Computed values

Within SCAN, TaC2 (P6/mmm) is found to have a density of states within about 0.2 eV of the Fermi level of 0.428 states/eV per atom and a mean Fermi velocity of 8.134 10⁵ m/s.